According to DFT (PBEsol), the (010) ZnHg2Te3 surface [Imm2] (13.8-Å-thick slab) (remark: doubtful: it includes the strain energy of another functional's geometry) has an E_surf of 0.18 J m-2.

At the DFT (PBE) level, the (010) W2Ta surface [Fmmm] (11.5-Å-thick slab) shows an E_surf of 2.99 J m-2.

According to PET-OMAD-S (machine-learned potential), the (100) GePb2 surface [I-4m2] (4.7-Å-thick slab) has an E_surf of 0.27 J m-2.

At the PBE+D3(BJ) level, the (11-20) AlGaP2 surface [P3m1] (5.8-Å-thick slab) (remark: doubtful: it includes the strain energy of another functional's geometry) shows an E_surf of 1.04 J m-2.

According to PBE+D3(BJ), the (010) Ga2InAl2P3As2 surface [Cm] (8.0-Å-thick slab) (remark: doubtful: it includes the strain energy of another functional's geometry) has an E_surf of 0.93 J m-2.

At the DFT (PBEsol) level, the (010) Ti3HfN2 surface [Amm2] (10.4-Å-thick slab) shows an E_surf of 2.42 J m-2.

According to DFT (PBE), the (001) rock-salt hafnium nitride surface [Fm-3m] (6.8-Å-thick slab) has an E_surf of 1.46 J m-2.

At the DFT (PBE) level, the (100) surface plane of HfO2 (hafnium oxide) [P42/nmc] (10.8-Å-thick slab) shows an E_surf of 0.95 J m-2.

According to DFT (PBEsol), the (110) surface of HfSi2C3 [Cmc21] (9.9 Å film) has an E_surf of 2.30 J m-2.

At the PET-OMat-S (machine-learned potential) level, the (110) TiHfN2 surface [P4/mmm] (8.7-Å-thick slab) shows an E_surf of 1.08 J m-2.

According to DFT (PBEsol), the (110) ZrHfCN surface [P4/mmm] (6.9-Å-thick slab) has an E_surf of 1.72 J m-2.

According to WC, the (110) zinc-blende gallium antimonide surface [F-43m] (17.1-Å-thick slab) (remark: doubtful: it includes the strain energy of another functional's geometry) has an E_surf of 0.56 J m-2.

At the MACE-MPA-0 (machine-learned potential) level, the (11-20) MoCrCN surface [P3m1] (8.4-Å-thick slab) shows an E_surf of 2.20 J m-2.

According to DFT (PBE), the (11-20) surface of LaY4N5 [R-3m] (5.3 Å film) has an E_surf of 2.22 J m-2.

According to DFT (PBEsol), the (110) surface of zinc-blende CdSe [F-43m] (6.5 Å film) (remark: doubtful: it includes the strain energy of another functional's geometry) has an E_surf of 0.36 J m-2.

According to DFT (PBE), the (10-10) surface of WN [P63mc] (7.5 Å film) (remark: doubtful: it includes the strain energy of another functional's geometry) has an E_surf of 1.34 J m-2.

According to DFT (PBEsol), the (111) Pt3Gd surface [Pm-3m] (4.7-Å-thick slab) has an E_surf of 1.61 J m-2.

At the PET-MAD-S 1.6 (machine-learned potential) level, the (010) Cd3SSeTe surface [Cm] (8.7-Å-thick slab) shows an E_surf of 0.33 J m-2.

At the DFT (PBE) level, the (11-20) surface of Ti2CN [R-3m] (9.1 Å film) shows an E_surf of 3.17 J m-2.

According to SevenNet-l3i5 (machine-learned potential), the (100) trirutile cobalt antimonate surface (7.0-Å-thick slab) has an E_surf of 1.03 J m-2.

At the DFT (PBE) level, the (001) surface plane of Pd (palladium) [Fm-3m] (5.8-Å-thick slab) shows an E_surf of 1.53 J m-2. Experimentally, Pd (fcc, Fm-3m) has a mean surface energy of 2.1 J/m².

At the r2SCAN meta-GGA level, the (110) surface of TiVC2 [P4/mmm] (12.6 Å film) shows an E_surf of 1.42 J m-2.

At the DFT (PBE) level, the (100) surface of Ti4CN [Cmmm] (3.5 Å film) shows an E_surf of 2.51 J m-2.

At the MACE-MPA-0 (machine-learned potential) level, the (010) Ni2PdCo surface [C2/m] (6.5-Å-thick slab) shows an E_surf of 2.03 J m-2.

According to DFT (PBE), the (11-20) Ba2OS surface [P3m1] (6.9-Å-thick slab) has an E_surf of 0.22 J m-2.

At the DFT-LDA level, the (311) gamma-nickel surface (11.4-Å-thick slab) shows an E_surf of 2.95 J m-2. In the lab, Ni (Fm-3m) shows a mean surface energy of 1.82 J/m².

According to WC, the (10-10) ScAuO2 surface [P63/mmc] (8.4-Å-thick slab) (remark: doubtful: it includes the strain energy of another functional's geometry) has an E_surf of 0.95 J m-2.

According to DFT (PBE), the (100) NiCo2Si6 surface [I4/mmm] (7.6-Å-thick slab) has an E_surf of 1.59 J m-2.

According to r²SCAN+D3(BJ), the (100) Al2GaSb2As surface [Imm2] (8.6-Å-thick slab) (remark: doubtful: it includes the strain energy of another functional's geometry) has an E_surf of 0.75 J m-2.

At the PET-MAD-S 1.6 (machine-learned potential) level, the (100) PtHfGe2 surface [Pmn21] (3.8-Å-thick slab) shows an E_surf of 1.22 J m-2.

At the DFT (PBEsol) level, the (110) WNi surface [P4/mmm] (9.4-Å-thick slab) shows an E_surf of 3.11 J m-2.

According to r²SCAN+SOC, the (11-20) surface of SnSi4C3Ge2 [R3m] (5.3 Å film) (remark: doubtful: it includes the strain energy of another functional's geometry) has an E_surf of 0.98 J m-2.